First-principles data

- B_Si near the interface of SiO₂ with the polar (0001) and (000-1) faces of 4H-SiC, 1.5 Å into the amorphous SiO2 from interface 2, the C face, (000-1), of 4H-SiC against SiO2, at a site bonded to 1 C + 3 O: DFT (r2SCAN) (remark: one site in one model; shallow levels aren't counted) equilibrium charge state for E_F = E_VBM of 4H-SiC 0.00 e, thermodynamically stable charge state with the Fermi level at the 4H-SiC CBM -1 e
- MoF₆ adsorbate on bixbyite In₂O₃(111) bearing 3.4 bridging F per nm² from fluorination, associative (non-dissociative) adsorption at 0.56 nm⁻²: r2SCAN+rVV10 (remark: not checked against measurements; at best metastable, as a reacted form is lower in r2SCAN+rVV10; a bond of the surface opens) adsorption energy, negative when adsorption is favourable -1.77 eV
- solid Ca(C9H18N)2(tmeda) (C9H18N has SMILES CC1(C)CCCC(C)(C)[N-]1), C2/c phase, molecular solid, 2 formula units in each primitive cell: r2SCAN+rVV10//rev-vdW-DF2 (remark: the same calculation in rev-vdW-DF2 missed its lab check on differences between like compounds) energy of sublimation in the static-lattice approximation 161.0 kJ mol⁻¹, sublimation enthalpy at 298 K, estimated as the static lattice energy magnitude minus 2RT 156.0 kJ mol⁻¹
- clean Ag(111) single-crystal surface, ordered monolayer of the phosphonic acid C6H7O3P (R-PO(OH)2 → RPO3* + H2, R = phenyl), Γ = 3.47 molecules nm⁻², 1/cell: rev-vdW-DF2 (remark: not checked against measurements) SAM formation energy per molecule vs the unfunctionalized surface and gas-phase precursor (negative if exothermic) -0.21 eV, energy change per unit area on reaction of the gas with the uncoated surface (negative if energy is released) -0.7 eV/nm², φ (uncoated substrate) 4.76 eV
- free-standing Hf₀.₅Zr₀.₅O₂ slab (parent phase: tetragonal P42/nmc, orientation: (110), cation layers: 6), indices based on a 3.6 × 3.6 × 5.2 Å unit cell, layered Hf/Zr ordering, 1 adsorbed HCl per face, 26 Å² surface cell: r2SCAN+rVV10 (remark: not checked against measurements; the bare film is only metastable; it may have no barrier to the lower form; sensitive to the arrangement of H; only metastable) ionization energy shift with respect to the bare film (referenced to the bulk band edge, average of both faces) -0.40 eV
- amorphous In-Ga-Zn oxide (In:Ga:Zn = 4:2:3), O atom (bonded to 2 In, 1 Ga and 1 Zn; 2.82 Å from the defect) at an O vacancy with one H 3.4 Å away (charge -1; as H on metal; the missing O was bonded to 1 In, 1 Ga and 2 Zn; the metals nearest to the vacant site are In at 1.4 Å, In at 2.1 Å, In at 2.1 Å, Zn at 3.0 Å and Ga at 3.4 Å): DFT (r2SCAN) (remark: not checked against measurements; a learned potential made the glass; metals trap two of the electrons, and in HSE06 such forms are almost never as stable as charge +1; without the cell's charged background, about 0.2 eV higher per unit of positive charge; with the core hole its sign may differ) ΔE_B(O 1s, initial state) with respect to the pristine-film O average 0.63 eV, change in the atom's initial-state O 1s binding energy on introducing the defect 0.06 eV
- Al(CH₃)₃(a) → Al(CH₃)₂(a) + CH₃(a) on Al-terminated RuAl(100) with 11.2 adsorbed CO per nm², periodic surface cell of 1.07 square nanometres: harmonic transition-state theory on r2SCAN+rVV10//rev-vdW-DF2 (remark: the same calculation in rev-vdW-DF2 missed its lab check on clean surfaces' barriers; the layer rearranges into a higher form than its reference, and a lower one may exist; an adsorbed state may be short-lived; the surface itself rearranges; the path may rise further; only an estimate, as no saddle converged) log10 of the site-normalized backward rate constant in s⁻¹ at unit coverages, 300 °C -9.2
- complexation reaction [CrO₂(OH)₂] + C₂H₂O₄ → [CrO₂(C₂O₄)(H₂O)₂] in water, ligand, in any protonation state: oxalate: ωB97M-V/SMD//B3LYP-D4 with 12 explicit outer waters (remark: not checked against measurements, and ωB97M-V/SMD's mean absolute error on binding constants is 2.5 log units; a species often fell apart among outer waters; a species may have a lower form) log10 equilibrium constant (25 °C) -4.0, standard Gibbs free energy of reaction at 25 °C 23.0 kJ mol⁻¹